Crystal  Symmetry  Case  Method  Remark  Result
amorphous InGaZnO4  -  O atom (neighbours Ga at 1.82 Å (which has 4 O), Zn at 2.01 Å (4 O), In at 2.06 Å (4 O); 2.95 Å from the defect) at an O vacancy (charge +1; the missing O was bonded to 3 In and 1 Ga; nearest metals In at 2.1 Å, In at 2.2 Å, In at 2.3 Å, Ga at 2.3 Å and Ga at 3.3 Å)  r2SCAN meta-GGA  not checked against measurements; a learned potential made the glass; it may ionize in a larger cell; this form is never the stable one in HSE06  Fermi contact coupling A_iso of ¹⁷O -34.0 MHz; principal value of A(¹⁷O) with the smallest magnitude -25.9 MHz; principal ¹⁷O HFCC (middle in magnitude) -26.1 MHz; ¹⁷O hyperfine coupling Azz (largest-magnitude principal value) -49.9 MHz
Si0.5Ge0.5(100)(2×1) with one H per dimer atom  -  etch step H(g) → H (on its neighbour Si), with the surface's Ge-Si parted (the first reaction of H• near the Ge-Si back bond of (*Si)2GeH2; once the site has reacted with 1 H2), at a site where one Si atom starts bonded to Si at 2.36, Ge at 2.38, Ge at 2.39, Ge at 2.40 Å, 1.22 nm² cell  r2SCAN+rVV10  one random arrangement of the alloy  d(Si–H) of the new bond in the product 1.51 Å
elementary step cyclo[CH2CH2CHCHCH2CHCHCH]* + O* -> cyclo[CH2CHCHCHCH2CHCHCH]* + OH* on the Rh(111) surface  -  -  r2SCAN+rVV10//rev-vdW-DF2  the same calculation in rev-vdW-DF2 missed its lab check; a lower path, on which other bonds change too, may exist; the slab's lower magnetic state isn't used  activation energy relative to the separately adsorbed reactants 1.26 eV
m-hafnium dioxide  -  zirconium dopant on a hafnium site next to the hydrogen interstitial, q = +1, point group C1  RPBE at r2SCAN's lattice  -  H–O bond length at the defect 0.984 Å; H···A distance (A = nearest acceptor faced by the defect H, here O) 1.929 Å
amorphous oxide with a metal composition of In:Ga:Zn = 5:1:3  -  O atom (bonded to 1 In, 1 Ga and 2 Zn; 3.98 Å from the defect) at interstitial H (charge -1; as a hydroxyl; nearest metals Zn at 2.4 Å, Ga at 2.5 Å, In at 2.6 Å, In at 2.7 Å and In at 2.8 Å)  r2SCAN meta-GGA  such values missed their lab check; a learned potential made the glass; metals trap two of the electrons, and in HSE06 such forms are almost never as stable as charge +1  C_Q(¹⁷O) 3.29 MHz; electric-field-gradient (EFG) asymmetry η 0.79
CH3CH2CH3 adsorbed on Ni(111)  -  -  rev-vdW-DF2  this method missed its lab check  ΔE_ads (negative for stable adsorption) -0.35 eV; ΔE_form (ref. CH4(g) and H2(g)) 0.98 eV
gas-phase reaction TiCp2Me2 + HF → TiCp2MeF + CH4  -  -  ωB97M(2)//PBE0-D3(BJ)  not checked against measurements  ΔH(298 K) of reaction -194.8 kJ mol⁻¹
ScNi2  Fd-3m  r2SCAN structure  r2SCAN meta-GGA  -  ballistic conductance per unit area across the (001) plane 0.517 ×10¹⁵ S/m²; ballistic conductance per unit area across the (110) plane 0.537 ×10¹⁵ S/m²; ballistic conductance per unit area across the (111) plane 0.551 ×10¹⁵ S/m²
zincblende aluminium phosphide  F-43m  carbon dopant on a phosphorus site, -1 charge state, 1 × 10²⁰ defects per cm³, excluding phonon scattering by free carriers  PBEsol (partly with r2SCAN force constants) + T-matrix and Boltzmann transport  the same calculation in r2SCAN missed its lab check on dopants that give free carriers; the defect's scattering is probably a little low  lattice thermal conductivity at 300 K with a boundary scattering length of 20 nm 9.57 W/m·K; lattice thermal conductivity at 300 K with a boundary scattering length of 100 nm 20.2 W/m·K; lattice thermal conductivity at 300 K with a boundary scattering length of 1000 nm 39.3 W/m·K
polar Pca2₁ ZrO2 containing Mg on 3.12% of cation sites together with compensating O-site vacancies on 1.56% of O sites  -  (001) film with εxx = εyy = -1% in the film plane, one Zr31MgO63 SQS supercell, homogeneous reversal, former spacer layers carrying the polarization afterwards and former polar layers acting as spacers  DFT-LDA  not checked against measurements  activation barrier for ferroelectric switching 40.4 meV per formula unit; ΔE between final and initial polarization states, E_final − E_initial, with dopants kept on their original sites 23.7 meV per formula unit; ferroelectric polarization Ps along c, half of the total reversal 2P_s 54.4 μC/cm2
tetragonal (P42/nmc) ZrO2 with Si on 3.12% of the cation sites  -  stress-free, one quasi-random Zr31SiO64 cell  r2SCAN+rVV10  -  effective coordination number of Si 4.0; mean bond length at Si sites 1.677 Å; effective coordination number of Zr 6.6; mean bond length at Zr sites 2.150 Å; effective coordination number of O 3.2; mean bond length at O sites 2.120 Å
amorphous oxide with a metal composition of In:Ga:Zn = 2:1:1  -  O atom (neighbours Ga at 1.98 Å (which has 4 O), In at 2.12 Å (5 O), Zn at 2.15 Å (5 O), In at 2.19 Å (6 O); 3.67 Å from the defect) at interstitial H (charge -1; as H on metal; nearest metals Ga at 1.8 Å, In at 2.0 Å, Zn at 2.5 Å, In at 3.1 Å and Ga at 3.2 Å)  LAK on r2SCAN geometries  such values missed their lab check; a learned potential made the glass; usually not the lowest form at this charge; the sign means little, as η is near 1  C_Q(¹⁷O) 1.65 MHz; electric-field-gradient (EFG) asymmetry η 0.92
gas-phase reaction WF6(NH2Me) → WF6 + MeNH2  -  -  a collision-limit estimate on CCSD(T)//PBE0-D3(BJ)  not checked against measurements; at the collision or kT/h limit  log₁₀ of the upper-bound high-pressure-limit rate coefficient in s⁻¹ at 400 °C 13.1
Si  Fd-3m  ordered alloy with Ge on 1 of 8 Si sites, neutral Si7Ge cell of symmetry P-43m, in shear on (111) along [11-2], other stresses relaxed  r2SCAN meta-GGA  not checked against measurements; earlier instabilities weren't tested  theoretical strength in shear τth (first local maximum of the Cauchy stress) 8.96 GPa; shear strain (engineering) at peak stress 38.5 %; relative change in theoretical shear strength compared with the undoped material -5.3 %
2H-molybdenum(IV) telluride  -  hydrogen dopant on a tellurium site  HSE06 hybrid DFT  this method missed its lab check on levels  emission bandwidth at 300 K for hole capture by a center of charge -1 0.19 eV
La_Hf at the 180° domain wall on (010) in polar orthorhombic Hf0.5Zr0.5O2 (space group Pca2_1)  -  with the tetragonal pattern reversed and the polar layers in register, which is locally Pbca, cations ordered in planes that alternate along c, at +1% biaxial strain across the polar axis, charge -1, defect at (0, 0, 0) of the non-polar parent's cell, one defect per 53 Å² of wall, wall moving with oxygen crossing the cation plane  r2SCAN+rVV10  not checked against measurements  energy barrier for moving the defect-free domain wall over the same wall area 0.780 eV